Simulation summary

strained cells' levels (r²SCAN, without spin-orbit coupling) predicts that chalcopyrite AgGaTe2 has a deformation potential constant for holes of 2.6 eV.
strained cells' levels (r²SCAN, without spin-orbit coupling) gives ordered SnSe0.5S0.5 [Pmn2_1] (temperature: 600, bands: hse06, carriers: holes, doping: 19) a deformation potential constant for holes of 4.1 eV.
strained cells' levels (r²SCAN, without spin-orbit coupling) predicts that monoclinic SrBiO3 has a deformation potential constant for holes of 2.9 eV.
strained cells' levels (r²SCAN, without spin-orbit coupling) gives ordered Mg0.5Cd0.5Se [Pna2_1] (temperature: 300, bands: hse06, carriers: holes, doping: 19) a deformation potential constant for holes of 1.6 eV.
strained cells' levels (r²SCAN, without spin-orbit coupling) predicts that Lu3CuO6 [P-1] has a deformation potential constant for holes of 3.0 eV.
strained cells' levels (r²SCAN, without spin-orbit coupling) predicts that Cu2BeSiTe4 [I-4] (temperature: 600, bands: hse06, carriers: holes, doping: 19) has a deformation potential constant for holes of 1.8 eV.
strained cells' levels (r²SCAN, without spin-orbit coupling) gives chalcopyrite ZnSiAs2 a deformation potential constant for holes of 1.6 eV.
strained cells' levels (r²SCAN, without spin-orbit coupling) predicts that Rh2Sn3S3 [R-3] has a deformation potential constant for holes of 2.9 eV.
strained cells' levels (r²SCAN, without spin-orbit coupling) gives Cu2InGaTe4 [I-4] a deformation potential constant for holes of 2.3 eV.
strained cells' levels (r²SCAN, without spin-orbit coupling) predicts that Sr3Al2P4 [C2/c] has a deformation potential constant for holes of 2.7 eV.
strained cells' levels (r²SCAN, without spin-orbit coupling) predicts that CdBeS2 [Pna21] has a deformation potential constant for holes of 1.6 eV.
strained cells' levels (r²SCAN, without spin-orbit coupling) gives ScInS3 [Cmc2_1] a deformation potential constant for holes of 1.7 eV.
strained cells' levels (r²SCAN, without spin-orbit coupling) gives Mg2NF [I41/amd] a deformation potential constant for holes of 2.0 eV.
strained cells' levels (r²SCAN, without spin-orbit coupling) predicts that Cu2CdSiTe2S2 [C2] has a deformation potential constant for holes of 1.8 eV.
strained cells' levels (r²SCAN, without spin-orbit coupling) predicts that NaBeAs [P6_3/mmc] (temperature: 900, bands: hse06, carriers: holes, doping: 19) has a deformation potential constant for holes of 3.2 eV.
strained cells' levels (r²SCAN, without spin-orbit coupling) gives BaSn2S3 [P21/m] a deformation potential constant for holes of 0.7 eV.
strained cells' levels (r²SCAN, without spin-orbit coupling) gives MgSn2O3 [Pnma] a deformation potential constant for holes of 1.8 eV.
strained cells' levels (r²SCAN, without spin-orbit coupling) gives Sc2GeTe4 [C2/m] (temperature: 600, bands: hse06, carriers: holes, doping: 19) a deformation potential constant for holes of 1.4 eV.
strained cells' levels (r²SCAN, without spin-orbit coupling) gives ZnAlAsSe [Pmn2_1] (temperature: 900, bands: hse06, carriers: holes, doping: 19) a deformation potential constant for holes of 2.9 eV.
strained cells' levels (r²SCAN, without spin-orbit coupling) gives AgGaTeS [Cc] a deformation potential constant for holes of 2.5 eV.
strained cells' levels (r²SCAN, without spin-orbit coupling) gives HgBe2Se3 [Cc] a deformation potential constant for holes of 1.5 eV.
strained cells' levels (r²SCAN, without spin-orbit coupling) gives Nb2Te9 [P-1] (temperature: 300, bands: hse06, carriers: holes, doping: 19) a deformation potential constant for holes of 0.4 eV.
strained cells' levels (r²SCAN, without spin-orbit coupling) predicts that Sr8P5I [I-4] has a deformation potential constant for holes of 1.6 eV.
strained cells' levels (r²SCAN, without spin-orbit coupling) gives CuHg2AlS4 [I-4] a deformation potential constant for holes of 1.1 eV.